{"compound": "Cd3ZnS2Te2", "space_group": "Pm", "method": "PET-MAD-S 1.6 (machine-learned potential)", "elastic Debye temperature [K]": 198.4}
{"compound": "Li2 Na1 Si1", "space_group": "I4/mmm", "method": "PET-MAD-S 1.6 (machine-learned potential)", "elastic Debye temperature [K]": 482.9}